DFT results

- Sr2AgAu (Amm2), wavelength: 633, thickness: 10: r2SCAN meta-GGA chroma C* 6, share of sunlight that a flat surface absorbs 38 %, transmittance of daylight through a film 10 nm thick 46 %, width of the hyperbolic range of photon energy 0.00 eV, contrast of the reflectance between polarisations at 633 nm 5 points
- LuAgTe2 (P3m1): r2SCAN+rVV10 density 7.31 g/cm³, energy above competing phases 39 meV/atom, cohesive energy 4.13 eV/atom [measured: density = 8.06 g/cm³ (trigonal, CuScS2 type, X-ray)]
- ordered Mg0.75Zn0.25Te (I-42m): r2SCAN, of the electrons alone refractive index 2.356, birefringence 0.001
- Li2P2S6 (C2/m): DFT-LDA depth of absorption at 30.4 nm by TDDFT 342.1 nm, depth of absorption at 58.4 nm by TDDFT 19.7 nm, reflectance at 30.4 nm by TDDFT 0.20 %, reflectance at 58.4 nm by TDDFT 8.3 %, depth of absorption at 30.4 nm over that at 58.4 nm 17.3
- GdScReH6 (F-43m), element: H: a learned potential, harmonic, on a structure that the potential relaxed and DFT didn't lowest optical phonon at Γ (negative if imaginary) by a learned potential 149 cm⁻¹, highest phonon at Γ without the LO shift by a learned potential 1876 cm⁻¹, lowest phonon among the waves that double the cell (negative if imaginary) by a learned potential 67 cm⁻¹, most imaginary phonon (negative, or 0 if there is none) by a learned potential 0 cm⁻¹, top of the phonon spectrum by a learned potential 1881 cm⁻¹, mean phonon frequency by a learned potential 739 cm⁻¹
- Ba2AuH4 (I4/mmm): r2SCAN meta-GGA energy of formation -0.6 eV per atom
- ScFeGa4Si (P4/mmm): r2SCAN meta-GGA spin polarisation of the current, negative for the minority spin 0.0 %, lowest plasma frequency of any direction 2.82 eV, highest plasma frequency of any direction 4.21 eV, resistivity times mean free path 19.0 10⁻¹⁶ Ω m², resistivity times mean free path, along the best axis 15.9 10⁻¹⁶ Ω m², resistivity times mean free path, along the worst axis 31.5 10⁻¹⁶ Ω m²
- LiBa2NpO6 (I4/m): r2SCAN meta-GGA energy above competing phases -18 meV/atom